First-principles data

formula; symmetry; case; theory; remark; result
Ta2W3; -; (001) film, about 8 Å thick ({100} on the underlying cubic axes), with Nb for the outermost W; DFT (PBEsol); -; DOS within ~0.2 eV of EF 1.185 states/eV per atom
cubic intermetallic ScZrNi2; Fm-3m; (110) slab, slab thickness = 6.7 Å; GAM; -; DOS within ~0.2 eV of EF 0.951 states/eV per atom
monoclinic intermetallic Pd5Sn; C2/m; (110) slab, slab thickness = 10.8 Å; HSE06 hybrid DFT; -; DOS within ~0.2 eV of EF 0.347 states/eV per atom
orthorhombic magnesium silicide Mg2Si; Pnma; (001) slab, slab thickness = 16.0 Å; EV93; -; DOS within ~0.2 eV of EF 0.184 states/eV per atom
tetragonal intermetallic PtZn3; I4/mmm; (100) slab, slab thickness = 9.5 Å; r2SCAN meta-GGA; doubtful; DOS within ~0.2 eV of EF 0.236 states/eV per atom
calcium copper phosphide CaCuP2; -; (100) film, thickness: approx. 10 Å, indexing: ordered cell, substitution: La for outermost Ca; TASK; -; "DOS within ~0.2 eV of EF 0.337 states/eV per atom; electron spin polarization in an energy window around EF 11.41 %; largest single-site spin moment (m_max) 0.078 Bohr magnetons"
tetragonal intermetallic Fe2Co3Pt5; P4/mmm; -; HSE12; -; "DOS within ~0.2 eV of EF 0.329 states/eV per atom; electron spin polarization in an energy window around EF -39.95 %; largest single-site spin moment (m_max) 3.509 Bohr magnetons"
Ni2AuIn2; P4/mbm; (100) surface, 3.4 Å film; HSE06 hybrid DFT; -; DOS within ~0.2 eV of EF 0.497 states/eV per atom
Ce2In; P63/mmc; (11-20) surface, 5.4 Å film; DFT (PBEsol); doubtful; "DOS within ~0.2 eV of EF 2.904 states/eV per atom; electron spin polarization in an energy window around EF 14.95 %"
intermetallic W2Al; -; (11-20) film, parent-cubic {110} orientation, with a thickness of about 13 Å; HSE06 hybrid DFT; -; DOS within ~0.2 eV of EF 0.472 states/eV per atom
cubic titanium telluride Ti3Te; Pm-3m; -; WC; -; DOS within ~0.2 eV of EF 1.346 states/eV per atom
calcium gold silicide CaAu2Si2; -; (100) film, approximately 11 Å thick, with Ni on the outermost Au sites; HSE06 hybrid DFT; -; DOS within ~0.2 eV of EF 0.329 states/eV per atom
orthorhombic intermetallic Pd4Cu5; Immm; (001) slab, slab thickness = 10.6 Å; HISS; -; DOS within ~0.2 eV of EF 0.234 states/eV per atom
hexagonal intermetallic NbRu3; P63/mmc; -; rev-vdW-DF2; -; DOS within ~0.2 eV of EF 1.328 states/eV per atom
cubic cobalt selenide CoSe2; Fd-3m; (001) slab, slab thickness = 9.6 Å; r2SCAN meta-GGA; -; DOS within ~0.2 eV of EF 0.740 states/eV per atom
tetragonal yttrium palladium telluride Y5PdTe4; I4/m; (100) slab, slab thickness = 9.5 Å; TASK; doubtful; DOS within ~0.2 eV of EF 0.593 states/eV per atom
cubic intermetallic TiCoNiGa; F-43m; (110) slab, slab thickness = 4.1 Å; DFT (PBEsol); -; "DOS within ~0.2 eV of EF 0.981 states/eV per atom; largest single-site spin moment (m_max) 0.000 Bohr magnetons"
NbPd2; I4/mmm; (110) surface, 7.1 Å film; DFT (PBEsol); -; DOS within ~0.2 eV of EF 0.796 states/eV per atom
monoclinic V2Pt3Se5Te5; Cm; sheet, 1 monolayer; rVV10; -; "DOS within ~0.2 eV of EF 0.443 states/eV per atom; electron spin polarization in an energy window around EF 44.60 %; largest single-site spin moment (m_max) 1.107 Bohr magnetons"
LaPtAuSi2; P4/nmm; (100) surface, 8.6 Å film; r2SCAN+SOC; -; DOS within ~0.2 eV of EF 0.534 states/eV per atom
magnesium platinum gallium germanide Mg4Pt2GaGe; -; (11-20) film, thickness: approx. 11 Å, indexing: ordered cell, substitution: Ag for outermost Mg; DFT (PBEsol); doubtful; DOS within ~0.2 eV of EF 0.475 states/eV per atom
MgZrPtPd; F-43m; (110) surface, 13.7 Å film; r2SCAN+D3(BJ)+SOC; doubtful; DOS within ~0.2 eV of EF 0.609 states/eV per atom
MgYPt2; -; (110) film, about 7 Å thick, with In for the outermost Mg; optB86b-vdW; -; DOS within ~0.2 eV of EF 0.360 states/eV per atom
LaY2Sc2; P4/mbm; -; vdW-DF3-opt1; -; DOS within ~0.2 eV of EF 1.600 states/eV per atom
monoclinic molybdenum arsenide Mo2As3; P21/m; (001) slab, slab thickness = 8.6 Å; TM; -; DOS within ~0.2 eV of EF 0.736 states/eV per atom
tetragonal intermetallic LaAu2Ag2; I4/mmm; (101) slab, slab thickness = 11.5 Å; optB88-vdW; -; DOS within ~0.2 eV of EF 0.464 states/eV per atom
CaMgCu; Pbcm; (100) surface, 11.4 Å film; DFT-LDA; doubtful; DOS within ~0.2 eV of EF 0.581 states/eV per atom
trigonal intermetallic Fe2Al; P-3m1; (0001) slab, slab thickness = 10.2 Å; HSE06 hybrid DFT; -; "DOS within ~0.2 eV of EF 0.298 states/eV per atom; electron spin polarization in an energy window around EF -0.08 %; largest single-site spin moment (m_max) 2.938 Bohr magnetons"
monoclinic strontium vanadium oxide SrV3O8; C2/m; (100) slab, slab thickness = 12.9 Å; DFT (PBEsol); -; "DOS within ~0.2 eV of EF 0.333 states/eV per atom; electron spin polarization in an energy window around EF 83.34 %; largest single-site spin moment (m_max) 0.569 Bohr magnetons"
tetragonal intermetallic SrMgAgSn2; I-4m2; (100) slab, slab thickness = 13.8 Å; DFT (PBEsol); -; DOS within ~0.2 eV of EF 0.273 states/eV per atom
Nb; -; (001) film, approximately 14 Å thick, with Ta on the outermost Nb sites; rMS-RPBEl; -; DOS within ~0.2 eV of EF 1.105 states/eV per atom
cubic intermetallic MgYScAl; F-43m; -; HSE06 hybrid DFT; -; "DOS within ~0.2 eV of EF 0.430 states/eV per atom; average vF 4.957 10⁵ m/s"